Calculated properties

## HgZn4SeS3Te (Pm)
Stillinger-Weber (force field) results
bulk modulus: 86 GPa